Within DFT (PBEsol), MgCd3Hg2Te6 in P3m1, #156 is found to have a shear modulus (Hill average) of 13.10 GPa, a Young's modulus (Hill average) of 35.46 GPa, an elastic constant C11 of 59.56 GPa, an elastic constant C12 of 34.05 GPa, an elastic constant C13 of 26.94 GPa and an elastic constant C33 of 68.19 GPa.

BaTiTa2O8 in P-3m1, #164 was studied in PET-OMAD-S (machine-learned potential), where its shear modulus (Hill average) equals 26.22 GPa, its Young's modulus (Hill average) equals 69.77 GPa, its elastic constant C11 equals 131.4 GPa, its elastic constant C12 equals 78.54 GPa, its elastic constant C13 equals 33.26 GPa and its elastic constant C33 equals 91.84 GPa.

Within SevenNet-l3i5 (machine-learned potential), Na4OBrI in I4mm is found to have a shear modulus (Hill average) of 11.56 GPa, a Young's modulus (Hill average) of 29.26 GPa, an elastic constant C11 of 41.39 GPa, an elastic constant C12 of 11.66 GPa, an elastic constant C13 of 12.60 GPa and an elastic constant C33 of 32.02 GPa.

ScAlN2 in R3m, #160 was studied in PET-OMAD-S (machine-learned potential), where its shear modulus (Hill average) equals 62.08 GPa, its Young's modulus (Hill average) equals 165.3 GPa, its elastic constant C11 equals 273.4 GPa, its elastic constant C12 equals 111.6 GPa, its elastic constant C13 equals 93.56 GPa and its elastic constant C33 equals 325.9 GPa.

Within PET-OMat-S (machine-learned potential), LuSc2In2N5 in Imm2, #44 is found to have a shear modulus (Hill average) of 105.6 GPa, a Young's modulus (Hill average) of 264.6 GPa, a Poisson's ratio (Hill average) of 0.253, a longitudinal speed of sound in a polycrystal of 6.526 km/s, a transverse speed of sound in a polycrystal of 3.753 km/s and an elastic Debye temperature of 534.7 K.

Within PET-OMat-S (machine-learned potential), TiMoPt6 in P4/mmm, #123 is found to have a shear modulus (Hill average) of 96.52 GPa, a Young's modulus (Hill average) of 254.4 GPa, an elastic constant C11 of 324.9 GPa, an elastic constant C12 of 191.6 GPa, an elastic constant C13 of 183.4 GPa and an elastic constant C33 of 328.2 GPa.

Within MACE-MPA-0 (machine-learned potential), OsAgO4 in I-4, #82 (remark: doubtful: it relaxed to a cell whose proportions differ from the given one's by over 8%) is found to have a shear modulus (Hill average) of 3.85 GPa, a Young's modulus (Hill average) of 10.42 GPa, an elastic constant C11 of 22.14 GPa, an elastic constant C12 of 9.99 GPa, an elastic constant C13 of 9.40 GPa and an elastic constant C33 of 11.42 GPa.

Mg3Se2Te in Imm2, #44 was studied in PET-MAD-S 1.6 (machine-learned potential), where its shear modulus (Hill average) equals 15.97 GPa, its Young's modulus (Hill average) equals 42.68 GPa, its Poisson's ratio (Hill average) equals 0.336, its longitudinal speed of sound in a polycrystal equals 4.320 km/s, its transverse speed of sound in a polycrystal equals 2.148 km/s and its elastic Debye temperature equals 234.5 K.

Ba2CuAgO8 in P1 was studied in LC-ωPBE, where its shear modulus (Hill average) equals 21.24 GPa, its Young's modulus (Hill average) equals 56.86 GPa, its highest zone-centre vibration of the computed cell equals 1339 cm⁻¹, its energy of mixing from BaCuO4 and BaAgO4 in the P-1 structure equals 4.760 meV/atom, its Poisson's ratio (Hill average) equals 0.339 and its longitudinal speed of sound in a polycrystal equals 4.034 km/s.

SnPt3S8 in P-3m1, #164 was studied in rVV10, where its shear modulus (Hill average) equals 29.88 GPa, its Young's modulus (Hill average) equals 74.58 GPa, its elastic constant C11 equals 170.5 GPa, its elastic constant C12 equals 51.67 GPa and its elastic constant C13 equals 26.24 GPa.

Cu3Co4Ge2 in P-3m1, #164 was studied in PET-OMat-S (machine-learned potential), where its shear modulus (Hill average) equals 52.60 GPa, its Young's modulus (Hill average) equals 142.9 GPa, its elastic constant C11 equals 279.3 GPa, its elastic constant C12 equals 130.4 GPa, its elastic constant C13 equals 99.84 GPa and its elastic constant C33 equals 296.8 GPa.

Within EAM (force field), AgCu3Al2 in Cmmm, #65 (remark: doubtful: it relaxed to a cell whose proportions differ from the given one's by over 8%) is found to have a shear modulus (Hill average) of 32.75 GPa, a Young's modulus (Hill average) of 89.74 GPa, a Poisson's ratio (Hill average) of 0.370, a longitudinal speed of sound in a polycrystal of 4.888 km/s, a transverse speed of sound in a polycrystal of 2.220 km/s and an elastic Debye temperature of 304.3 K.

Within DFT (PBEsol), PbSnSSe in R3m, #160 is found to have a shear modulus (Hill average) of 32.15 GPa, a Young's modulus (Hill average) of 81.23 GPa, an elastic constant C11 of 97.74 GPa, an elastic constant C12 of 29.25 GPa, an elastic constant C13 of 44.57 GPa and an elastic constant C33 of 82.55 GPa.

Within PET-OMAD-S (machine-learned potential), La3SnP4 in Pm-3m, #221 is found to have a shear modulus (Hill average) of 18.80 GPa, a Young's modulus (Hill average) of 51.98 GPa, a highest zone-centre vibration of the computed cell of 205.6 cm⁻¹, a Poisson's ratio (Hill average) of 0.383, a longitudinal speed of sound in a polycrystal of 4.337 km/s and a transverse speed of sound in a polycrystal of 1.891 km/s.

KGaSi in P-6m2, #187 was studied in DFT (PBEsol), where its shear modulus (Hill average) equals 25.65 GPa, its Young's modulus (Hill average) equals 62.00 GPa, its elastic constant C11 equals 118.2 GPa, its elastic constant C12 equals 31.09 GPa and its elastic constant C13 equals 3.97 GPa.

Within DFT (PBEsol), CsRbTlInO4 in P2/m, #10 is found to have a shear modulus (Hill average) of 37.26 GPa, a Young's modulus (Hill average) of 97.69 GPa, a highest zone-centre vibration of the computed cell of 454.8 cm⁻¹, an energy of mixing from Rb2TlInO4 and Cs2TlInO4 in the P2/m structure of 1.081 meV/atom, a Poisson's ratio (Hill average) of 0.311 and a longitudinal speed of sound in a polycrystal of 4.254 km/s.